Simulation summary

| formula | symmetry | case | method | remark | result |
|---|---|---|---|---|---|
| amorphous indium-gallium oxide (1:1 In:Ga) | - | Ga atom (bonded to 4 O at 1.85 to 1.90 Å), defect-free, quenched sample 1 | DFT (r2SCAN) | such values missed their lab check; a learned potential made the glass | C_Q(⁷¹Ga) -15.3 MHz; EFG asymmetry parameter η 0.34 |
| hydroxylated monoclinic HfO2(-111) with 2.3×10¹⁴ cm⁻² terminal and 2.3×10¹⁴ cm⁻² bridging OH groups | - | reaction O-Hf(C5H5)(NMe2)2* + OH → O-Hf(C5H5)(NMe2)(OH)* + NMe2 (ligand's substitution by a radical; following O-H* + HfCp(NMe2)3 → O-Hf(C5H5)(NMe2)2* + HNMe2; the grafted Hf is bonded to two O of the surface), 1.31 nm² cell | r²SCAN+rVV10 | not checked against measurements | reaction energy from separated reactants to separated products -2.24 eV |
| gas-phase dissociative ionization e⁻ + InMe(CF3) → InMe + CF3⁺ + 2 e⁻ | - | - | PBE0-D3(BJ)//ωB97X-D3(BJ) | not checked against measurements | reaction threshold energy from thermochemistry at 0 K 10.22 eV |
| gaseous Hf(NMe2)2(OH) | - | name: bis(dimethylamido)(hydroxo)hafnium | ωB97M-V//ωB97X-D3(BJ) | - | Hf 6s character of the added electron's orbital in the geometry-optimised anion 41 %; Hf 5d character of the added electron's orbital in the geometry-optimised anion 40 %; H 1s character of the added electron's orbital in the geometry-optimised anion 4 %; portion of the geometry-optimised anion's extra-electron orbital falling outside the shells occupied in the free atoms 11 %; r.m.s. radius of the attached electron's orbital in the geometry-optimised anion 2.4 Å |
| a-Si3N4 with 4.3 NH2/nm² and 4.3 NH/nm² | - | tetrakis(dimethylamido)hafnium adsorbed on a full inhibitor layer of pivalic acid (bound by tBuCOOH + NH2* → C5H9O2* + NH3; 3.4 per nm²), 1.16 nm² cell | rev-vdW-DF2//r²SCAN+rVV10 | not checked against measurements; one patch of a glass that a learned potential made; the slab has a lower form | molecular adsorption energy, E(surface + molecule) − E(surface) − E(molecule) -0.58 eV |
| clean RuAl(110) | - | surface Ru atom (bonded to 6 Al and 4 Ru, and to C of the adsorbate; 0.1 Å above the adsorbate-free surface's top heavy atom; one of 2 alike) beside reacted ZnMe2 (split into CH3Zn (on Ru) and CH3 (on Al and Ru)), coverage 1.00 per nm² | r²SCAN ΔSCF on r²SCAN+rVV10 geometries | its lab check passed, but had no case like this; its calibration, in a metal, may not carry over; other products may be lower | Ru 3d5/2 core-level binding energy (CLBE, Fermi-level reference, aligned to one measured peak) 278.77 eV |
| gaseous SiF(OEt) | - | name: ethoxofluorosilicon | ωB97M-V//ωB97X-D3(BJ) | - | Si 3s contribution to the hole orbital after ionisation without geometry relaxation 48 %; Si 3p contribution to the hole orbital after ionisation without geometry relaxation 27 %; F 2p contribution to the hole orbital after ionisation without geometry relaxation 9 %; O 2p contribution to the hole orbital after ionisation without geometry relaxation 7 %; C 2p contribution to the hole orbital after ionisation without geometry relaxation 4 %; root-mean-square radius of the orbital emptied on vertical ionisation 1.6 Å |
| CsCl-type PdIn | - | - | RPBE | not checked against measurements | product of bulk resistivity and electron mean free path, ρ₀λ, for constant mean free path 9.15 ×10⁻¹⁶ Ω m² |
| ZnInGaO4 (indium gallium zinc oxide) | #160 | substitutional tin impurity at the indium site | hybrid DFT (HSE06) | a further charge may be stable; this method missed its lab check | highest stable charge state 1 e; minimum stable charge q_min 0.00 e |
| MoO2(CH3)Cl(ads) on Mo(111) | - | - | rev-vdW-DF2 | some starts fell apart, so it may be short-lived | minimum Mo-Mo bond length between adsorbate and surface 2.50 Å; shortest C–Mo bond length between adsorbate and surface 2.36 Å; shortest Cl–Mo bond length between adsorbate and surface 2.38 Å; shortest O–Mo bond length between adsorbate and surface 2.00 Å; intra-adsorbate Mo–C bond length 2.49 Å; r_max(C–H), adsorbate-internal bonds 1.12 Å |
| Al grown pseudomorphically on clean WC(0001) with W termination | - | - | DFT (PBEsol) | the same calculation in r2SCAN+rVV10 missed its lab check on wetting | wetting energy per atom for monolayer 1 (relative to unstrained bulk metal, negative if wetting is favorable) -0.80 eV; ΔE_f (ML 2) per atom vs. unstrained bulk metal -0.26 eV; ΔE_f (ML 3) per atom vs. unstrained bulk metal -0.02 eV; areal energy cost of depositing the first monolayer from the bulk metal (negative if favorable) -1.74 J m-2; cohesive energy per atom of the first monolayer on the substrate, including film–substrate bonding, vs. free atoms (positive = bound) 4.61 eV |
| ligand exchange [Hg(H2O)6]²⁺ + CH2N5⁻ ⇄ [Hg(CH3N5)(OH)(H2O)2]⁺ + 3 H2O in aqueous medium | - | ligand, in any protonation state: 5-aminotetrazolate | PBE0-D3(BJ)/SMD//B3LYP-D4 with no outer waters | the same calculation in ωB97M-V/SMD missed its lab check; the method's mean absolute error on like measurements is 8.8 log units | log₁₀ K_bind (25 °C) 19.2 |
| cyclo-CCCHCHCHCH adsorption structure on Ir(211) | - | - | rev-vdW-DF2 | - | adsorbate net charge from Bader charge analysis -0.34 e; adsorbate-induced work function change, one adsorbate per 1.09 nm² -0.79 eV; harmonic ν_max of the adsorbate 3101 1/cm |
| gaseous fluoromethane (CH3F) | - | C atom (bonded to 3 H and F), isolated molecule | PBEsol ΔSCF on r²SCAN+rVV10 geometries | - | binding energy E_b of the carbon 1s level with respect to the vacuum level on a scale anchored to one measured peak 293.54 eV; C 1s CLS relative to C coordinated to 4 H in an isolated CH4 molecule 2.70 eV |
| W (tungsten) | #229 | F–vacancy complex, vacancies in equilibrium, under 1 bar each of HF and H2, if no compound forms | RPBE on rescaled r²SCAN geometries | not checked against measurements | log10 of the fluorine solubility (atoms per host atom) at 100 °C -72.4; log10 of the fluorine solubility (atoms per host atom) at 400 °C -41.6; log10 of the fluorine solubility (atoms per host atom) at 800 °C -27.2 |
| gas-phase dissociative ionization e⁻ + Zn(allyl)Cl → ZnCl⁺ + allyl + 2 e⁻ | - | - | ωB97M-V//ωB97X-D3(BJ) | not checked against measurements | reaction threshold energy from thermochemistry at 0 K 11.36 eV |
| MoP (molybdenum phosphide) | #187 | free-standing (0001) nanofilm (thickness 0.8 nm), 5 atomic layers, both faces Mo-terminated, 300 K, current along [1-100] | PBEsol + non-self-consistent spin-orbit coupling on rescaled r²SCAN geometries | not checked against measurements; functionals differ widely on its moments | ballistic conductance per unit width 10.4 G₀/nm; area-specific ballistic conductance G_bal/A 1.02 ×10¹⁵ S/m²; ballistic conductance per area normalized to the bulk value 1.65; ratio of electrical conductivity to that of the bulk for a common constant relaxation time 0.831 |
| TaN | P-6m2 | W migration by the vacancy mechanism, on Ta's site, paired with a vacancy of Ta | optB86b-vdW on r²SCAN geometries | not checked against measurements; activation energies built on it missed their lab check | migration energy along [001] 3.80 eV; upper bound on the 3D migration barrier 4.07 eV; E_saddle,max (solute hops) − E_min (solute–vacancy pair) 1.95 eV |
| amorphous indium-zinc oxide (5:1 In:Zn) | - | O atom (bonded to 3 In and 1 Zn; 3.35 Å from the defect) at an O vacancy holding two H (charge 0; as two H on metals; the missing O was bonded to 3 In; nearest metals In at 2.0 Å, In at 2.1 Å, In at 2.3 Å, In at 2.8 Å and In at 3.3 Å) | LAK on r²SCAN geometries | such values missed their lab check; a learned potential made the glass; the sign means little, as η is near 1 | electric quadrupole coupling constant C_Q of the O-17 nucleus 2.05 MHz |
| w-AlN:Sc with Sc at 8.33% of cation sites | - | (0001) film at +1% biaxial strain, one quasi-random Al44Sc4N48 cell, single domain | DFT-LDA | not checked against measurements | piezoelectric tensor element e33 2.16 C/m2; piezoelectric tensor element e31 -0.66 C/m2; piezoelectric tensor element e15 -0.27 C/m2; clamped-film piezoelectric coefficient e31,f -1.59 C/m2 |
| amorphous indium-gallium oxide (3:1 In:Ga) | - | O atom (bonded to 3 In; 2.81 Å from the defect) at interstitial H (charge -1; as H on metal; nearest metals In at 1.8 Å, In at 1.9 Å, Ga at 2.8 Å, Ga at 3.2 Å and In at 3.5 Å) | LAK on r²SCAN geometries | such values missed their lab check; a learned potential made the glass; usually not the lowest form at this charge | electric quadrupole coupling constant C_Q of the O-17 nucleus 5.01 MHz |
| Mo5Si3 | I4/mcm | (100) surface, outer planes as cut: Si2/Mo2/Mo2Si2/Mo2 at depths of 0.0/0.9/1.6/2.4 Å, axes: 9.7 × 9.7 × 4.9 Å | RPBE//rev-vdW-DF2 | not checked against measurements | surface formation energy (at mid-range chemical potentials) 2.02 J m-2 |
| clean InP(110) | - | reaction Al (adatom) + In (top layer) → Al (top layer) + In (adatom) (incorporation of an adatom), 1.47 nm² cell | HSE06-D3(BJ)//r²SCAN+rVV10 | not checked against measurements | incorporation energy (negative if favourable) -1.10 eV |
| the gas-phase dissociation As(CF3)2 → As(CF3) + CF3 | - | - | PBE0-D3(BJ)//ωB97X-D3(BJ) | not checked against measurements | BDE at 0 K 2.38 eV |
| gas-phase dissociative ionization e⁻ + GeMeEt → GeMe + C2H5⁺ + 2 e⁻ | - | - | B2GP-PLYP-D3(BJ)//ωB97X-D3(BJ) | not checked against measurements | reaction threshold energy from thermochemistry at 0 K 10.63 eV |
| free-standing (-101) slab of monoclinic (P21/c) Hf0.5Zr0.5O2 with 10 cation layers | - | Hf and Zr in alternate planes, bare | r²SCAN+rVV10 | not checked against measurements | bond length averaged over cation layer 1 as counted from each of the two surfaces 2.064 Å; bond length averaged over cation layer 2 as counted from each of the two surfaces 2.131 Å; bond length averaged over cation layer 3 as counted from each of the two surfaces 2.139 Å; bond length averaged over cation layer 4 as counted from each of the two surfaces 2.135 Å; bond length averaged over cation layer 5 as counted from each of the two surfaces 2.135 Å |
| an adlayer of Cp on Si-terminated C49-TiSi2(021) (axes a < c < b) | - | 1.9 nm² cell | rev-vdW-DF2 | not checked against measurements | adsorbate formation energy averaged over the layer, 3.7 nm⁻², with chemical potentials set by CH4(g) and H2(g) 5.53 eV; adsorbate formation energy averaged over the layer, 4.2 nm⁻², with chemical potentials set by CH4(g) and H2(g) 5.61 eV; adsorbate formation energy averaged over the layer, 4.7 nm⁻², with chemical potentials set by CH4(g) and H2(g) 5.80 eV; adsorbate formation energy averaged over the layer, 5.3 nm⁻², with chemical potentials set by CH4(g) and H2(g) 5.95 eV |
| Sn_Se in free-standing monolayer 1T-PtSe2 | - | - | rev-vdW-DF2 | a lower bound, as the guest's own compounds aren't counted; not checked against measurements | Pt-rich formation energy for charge state q = 0, with tin supplied from α-Sn 0.81 eV; Se-rich formation energy for charge state q = 0, with tin supplied from α-Sn 1.25 eV |
| Ni interstitial embedded within the layer of free-standing monolayer GaSe | - | - | r²SCAN+rVV10 | not checked against measurements | binding energy of the free neutral atom to the sheet (positive if bound) 3.94 eV |
| a-Ga2O3 | - | Ga atom (bonded to 6 O at 1.91 to 2.25 Å), defect-free, quenched sample 2 | LAK on r²SCAN geometries | such values missed their lab check; a learned potential made the glass | C_Q(⁷¹Ga) 17.2 MHz |
| a shorted capacitor of polar (Pca21) Hf0.5Zr0.5O2 (001) between Mo(110) electrodes | - | 8 cation planes thick, ordered alloy, bcc Mo strained to fit the film, abrupt single-domain model, polarization counted from cubic fluorite, with 1/2 O removed for each outermost cation at its top interface, polarized toward the top interface | LDA on r²SCAN+rVV10 geometries | not checked against measurements | n-type Schottky barrier shift at the top interface with respect to the stoichiometric case -0.37 eV |
| an isolated pair of neutral V and Zr atoms | - | lowest electronic state found, the interaction energy over the bare nuclei's repulsion | scalar-relativistic r²SCAN | not checked against measurements; r2SCAN's free V atom has a configuration that isn't the lowest in CCSD(T); r2SCAN's free Zr atom has a configuration that isn't the lowest in CCSD(T) | interatomic screening function at 1.5 Å separation 0.000620; interatomic screening function at 1.6 Å separation 0.000190; interatomic screening function at 1.8 Å separation -0.000216; interatomic screening function at 2 Å separation -0.000324 |